Simulation summary

Experiment gives bulk CsBr (CsCl type, Pm-3m) a band gap of 7.3 eV (mostly low-temperature values). At the DFT-HSE06 level, rock-salt cesium bromide(001) surface (Fm-3m, no. 225) (10.8 Å film) shows a theoretical band gap of 5.31 eV.

According to DFT-PBE, GaAl2ScO6 (R3, no. 146) has a mass density of 4.452 g/cm^3, a mean distance to the closest neighbouring atom of 1.928 angstrom, a lattice parameter a of 5.032 angstrom, a length of lattice vector c of 13.50 angstrom, an Al–neighbour distance averaged over the 6 closest atoms of 1.955 angstrom and a Sc–neighbour distance averaged over the 6 closest atoms of 2.120 angstrom.

According to DFT (LDA), ZrCs2PAs(010) surface (Immm, no. 71) (10.7 Å film) has a DOS within ~0.2 eV of E_F of 0.890 states/eV per atom.

According to AM05, a 2D form of Sn2TiS6 (C2/m, no. 12) (2 layers) has a harmonic mean of the directional hole effective masses of 0.300 m₀.